{"compound": "K2CdSiSe4", "space_group": "I-4", "system": "+1% uniaxial strain along [110]", "method": "DFT (PBE)", "calculated energy gap [eV]": 1.96}
{"compound": "RbSO2F", "space_group": "P21/m", "method": "HSE06@PBE", "calculated energy gap [eV]": 5.73}
{"compound": "NaSbO2 (sodium antimonite)", "space_group": "P4mm", "system": "biaxial ε∥ = +2%, (110) plane", "method": "DFT (LDA)", "calculated energy gap [eV]": 1.14}
{"compound": "2H-WS2", "space_group": "P63/mmc", "method": "hybrid DFT (HSE06)", "calculated energy gap [eV]": 1.50, "expt.": "band gap 1.3 eV (2H, bulk)"}